Calculated properties

When an O atom (bonded to 2 In, 1 Ga and 1 Zn; 3.68 Å from the defect) at an O vacancy (charge +2; the missing O was bonded to 1 In and 2 Ga; nearest metals Ga at 1.6 Å, Ga at 2.1 Å, In at 2.3 Å, In at 3.3 Å and Zn at 3.6 Å) in amorphous InGaZnO4 (cooled at 270 K/ps) is calculated with r2SCAN meta-GGA (remark: such values missed their lab check; a learned potential made the glass; includes a lasting rearrangement of the glass), the ¹⁷O quadrupole coupling C_Q (eQV_zz/h) is 2.23 MHz and the asymmetry parameter η of the electric field gradient tensor is 0.55.